Computed values

Q: What does HSE give for Bi1 Cl1 Te1 (P6_3mc)?
A: The high-frequency dielectric constant ε∞ is 8.16, the refractive index is 2.86, the optical anisotropy Δn is 0.829, the below-gap reflectance is 0.232 and the electronic polarizability volume is 16.7 Å³ per formula unit.

Task: estimate the r2SCAN + spin-orbit coupling result for conduction-band electrons in Ge1 Na2 S3 (P2_1/c).
Answer: Seebeck coefficient (1e+18 cm⁻³ doping, 600 K) -648 μV K⁻¹, Seebeck coefficient (1e+19 cm⁻³ doping, 600 K) -452 μV K⁻¹, Seebeck coefficient (1e+20 cm⁻³ doping, 600 K) -268 μV K⁻¹ and Seebeck coefficient (1e+21 cm⁻³ doping, 600 K) -109 μV K⁻¹